DFT results

- glassy InGaZnO4, In atom (bonded to 5 O; 2.56 Å from the defect) at interstitial H (charge -1; as H on metal; nearest metals Zn at 1.7 Å, Zn at 1.7 Å, In at 2.6 Å, Ga at 3.3 Å and Zn at 3.3 Å): LAK on r2SCAN geometries (remark: such values missed their lab check, which had only other elements; a learned potential made the glass; usually not the lowest form at this charge) C_Q(¹¹⁵In) -326 MHz